First-principles data

SiO2(101) surface (α-cristobalite) bearing 4.9 OH/nm² as single silanols, reaction O-VCl3* + H2O + H2O → O-VCl2(OH)* + HCl + H2O (co-reactant's ligand exchange; following O-H* + VCl4 → O-VCl3* + HCl; the grafted V is bonded to one O and one OH of the surface), cell cross-section 1.63 nm² parallel to the surface | transition-state theory on rev-vdW-DF2//r2SCAN+rVV10 (remark: r2SCAN+rVV10 missed its lab check on barriers; the products lie above the transition state) | log10 of the rate constant in s⁻¹ from the adsorbed state at 100 °C 3.7 | log10 of the rate constant in s⁻¹ from the adsorbed state at 200 °C 5.4 | log10 of the rate constant in s⁻¹ from the adsorbed state at 300 °C 6.6 | log10 of the rate constant in s⁻¹ from the adsorbed state at 400 °C 7.4